Computed values

monoclinic Al2Se3 (aluminium selenide) (space group Cc), aluminum vacancy (V_Al), 4a (0.16, 0.4, 0.49), allowed μ_i giving the lowest defect ΔH_f by r2SCAN with HSE06 band edges (remark: further charges may be stable) → defect formation energy of the +3 charge state for E_F at the valence band edge 1.99 eV, defect formation energy of the +2 charge state for E_F at the valence band edge 1.57 eV, defect formation energy of the +1 charge state for E_F at the valence band edge 1.64 eV, defect formation energy of the 0 charge state for E_F at the valence band edge 1.99 eV, defect formation energy of the -1 charge state for E_F at the valence band edge 2.26 eV, defect formation energy of the -2 charge state for E_F at the valence band edge 3.79 eV
tetragonal BaCuSeF (space group P4/nmm), nickel at the copper position (Ni_Cu), under the most favorable growth conditions for the defect by r2SCAN with HSE06 band edges → defect formation energy of the +1 charge state for E_F at the valence band edge -0.15 eV, defect formation energy of the 0 charge state for E_F at the valence band edge 0.63 eV, defect formation energy of the -1 charge state for E_F at the valence band edge 2.14 eV
orthorhombic MgZnSe2 (space group Pna2_1), aluminum at the zinc position (Al_Zn), under the most favorable growth conditions for the defect by r2SCAN+rVV10 with HSE06 band edges → defect formation energy of the +1 charge state for E_F at the valence band edge -1.89 eV, defect formation energy of the 0 charge state for E_F at the valence band edge 1.19 eV, defect formation energy of the -1 charge state for E_F at the valence band edge 4.63 eV
tetragonal MgZnSn2As4 (space group I-4), arsenic vacancy (V_As), under the most favorable growth conditions for the defect by r2SCAN+rVV10 with HSE06 band edges → defect formation energy of the +1 charge state for E_F at the valence band edge 1.34 eV, defect formation energy of the 0 charge state for E_F at the valence band edge 1.64 eV, defect formation energy of the -1 charge state for E_F at the valence band edge 2.20 eV